Computed values

* an extra Na atom in hydrogenated amorphous carbon (a-C:H) with 36% H, mean over cells' lowest sites: DD-PBE0 on r2SCAN geometries (remark: not checked against measurements; the glass is a bond-switching model) transition level ε(0/+) measured from the VBM 2.52 eV
* hydroxylated monoclinic HfO₂(1̄11) surface (2.3 terminal OH/nm², 2.3 bridging OH/nm²), C atom (bonded to O and Mo; one of 5 alike) of intact adsorbed Mo(CO)6, adsorbed at an areal density of 0.76/nm²: PBEsol ΔSCF on r2SCAN+rVV10 geometries (remark: its lab check passed, but had no case like this; a bond of the surface opens) C 1s BE (vs. E_vac of the adsorbate-free surface, one-point calibration to experiment) 291.64 eV
* gaseous BiCl3, name: bismuth trichloride: CCSD(T)//ωB97X-D3(BJ) (remark: not checked against measurements) vertical ionisation energy (VIE) 10.82 eV, IE_ad 10.56 eV, electron affinity at the fixed neutral geometry 1.31 eV, EA_ad 2.28 eV, VDE of the anion 3.81 eV
* β-Ga₂O₃, C-Si pair (C_O–Si_Ga), most stable configuration of each charge state: r2SCAN (remark: the supercell may bias an open shell's anisotropy; not checked against measurements) dE_f/dε for biaxial strain in the (001) plane, tension positive, q = 0 -67 meV/%, formation energy change per unit tensile strain under [100] uniaxial stress, defect charge 0 -9 meV/%
* the gas-phase ion-pair formation e⁻ + MnO3 → MnO2⁺ + O⁻ + e⁻: CCSD(T)//ωB97X-D3(BJ) (remark: not checked against measurements; some of this molecule's thresholds have a large triples correction; spin-contaminated; a ground state's spin is unsure) thermodynamic threshold energy at 0 K 12.74 eV
* a-SiO₂ slab carrying 1.4 free OH per nm² of surface, etch step (*O)3SiF + HF(g) + HF(g) → (*O)2SiF2 + *OH + HF(g) (HF breaking the Si-O back bond, with a second HF as the proton's relay), Si site, starting coordination 1 F (1.58 Å) + 3 O (1.63, 1.63, 1.65 Å), rupture of the 1.65 Å bond, lateral cell area 1.45 nm²: HSE06-D3(BJ)//r2SCAN+rVV10 (remark: one patch of a glass that a learned potential made; one site of one small amorphous model; the surface is metastable, as it has a lower form) calculated gap between the highest occupied and lowest unoccupied levels of the thin slab before reaction, including surface states 6.94 eV, position of the slab's highest filled level prior to reaction, with the vacuum level set to zero -8.98 eV, E_LUMO − E_vac of the slab before reaction -2.03 eV
* layered hexagonal (held flat) AlN with Y on 16.7% of the cation sites, with the dopants filling adjacent basal planes in turn, stress-free, Al40Y8N48 cell: PBEsol (remark: not checked against measurements) E − E_wz 193.5 meV per formula unit
* a-InGaZnO (In:Ga:Zn = 1:1:4), O atom (bonded to 2 Ga and 1 Zn; 3.71 Å from the defect) at an O vacancy (charge +2; the missing O was bonded to 2 In, 1 Ga and 1 Zn; nearest metals In at 1.9 Å, Zn at 2.0 Å, Ga at 2.4 Å, In at 2.6 Å and Zn at 3.2 Å): r2SCAN (remark: such values missed their lab check; a learned potential made the glass) oxygen-17 quadrupolar coupling C_Q 4.88 MHz, EFG asymmetry parameter η 0.41
* dissociation of gas-phase HfOCl⁺ into HfCl⁺ and O: ωB97M-V//ωB97X-D3(BJ) (remark: not checked against measurements; spin-contaminated) dissociation energy D_0 6.65 eV
* Si(100)-(2×1) with one Cl on each dimer atom and adsorbed W(CO)₆, intact molecule, surface coverage 0.85 nm^-2: rev-vdW-DF2//r2SCAN+rVV10 (remark: not checked against measurements) E_ad (negative values indicate attraction to the surface) -0.18 eV
* the gas-phase ion-pair formation e⁻ + Ti(CF3)(OMe)3 → Ti(CF3)(OMe)2⁺ (rearranged) + OCH3⁻ + e⁻: PBE0-D3(BJ)//ωB97X-D3(BJ) (remark: not checked against measurements) thermodynamic threshold energy at 0 K 8.73 eV
* the aqueous equilibrium [PbF2(H2O)] ⇌ [PbF2(OH)]⁻ + H⁺: r2SCAN-D4/SMD//B3LYP-D4 with no outer waters and a literature proton hydration energy (remark: the same calculation in ωB97M-V/SMD missed its lab check; the method's mean absolute error on like measurements is 4.0 log units) acid dissociation constant (pKa) at 25 °C 10.9